When a neutral Au vacancy (site 2 of 2) in Pd12Au3Bi (P4/mmm) (32-atom cell) is calculated with DFT (r2SCAN), the DOS within ~0.4 eV of E_F is 1.035 states/eV per atom.
When a neutral Nb vacancy in ScNb2Si2 (P4/mbm) (30-atom cell) is calculated with DFT (LDA), the DOS within ~0.4 eV of E_F is 0.605 states/eV per atom.
When MnP-type PdSi (Pnma) is calculated with DFT (PBEsol), the DOS within ~0.4 eV of E_F is 0.275 states/eV per atom.
We ran BEEF-vdW on LaScCuNi₃ (P3m1, trigonal) and found that its DOS within ~0.4 eV of E_F is 0.835 states/eV per atom and its ΔH_mix relative to LaScCu₄ (P6/mmm) and LaScNi₄ (P6/mmm) is -1.638 meV per atom.
When Nb₄VC₂N₃ (P3m1, trigonal) is calculated with HSE12s, the DOS within ~0.4 eV of E_F is 0.389 states/eV per atom.
When MnGaSi (I4/mmm, tetragonal) is calculated with r2SCAN+rVV10, the DOS within ~0.4 eV of E_F is 0.517 states/eV per atom.
We ran DFT (LDA) on a neutral Sn-site vacancy (V_Sn) in CaSn₂Sb (P4/mmm, tetragonal) (32-atom host supercell) and found that its DOS within ~0.4 eV of E_F is 0.495 states/eV per atom.
When ordered LaGa₀.₅Al₂.₅ (Amm2, orthorhombic) is calculated with optB88-vdW, the DOS within ~0.4 eV of E_F is 0.348 states/eV per atom.
We ran mBEEF on a neutral Y interstitial (Yᵢ) in Y₄AuAl₃ (P4/mmm, tetragonal) (32-atom host supercell) (remark: doubtful) and found that its DOS within ~0.4 eV of E_F is 0.600 states/eV per atom.
We ran r2SCAN+SOC on a neutral W-site vacancy (V_W) in NbWMo₆ (P4/mmm, tetragonal) (32-atom host supercell) and found that its DOS within ~0.4 eV of E_F is 0.593 states/eV per atom.
We ran DFT (PBEsol) on TiCoCu₂ (P4/mmm, tetragonal) and found that its DOS within ~0.4 eV of E_F is 1.043 states/eV per atom.
We ran rVV10 on Zr-site Ru (Ru_Zr) in CdI2-type zirconium ditelluride (substitution level 1/9) and found that its DOS within ~0.4 eV of E_F is 0.397 states/eV per atom.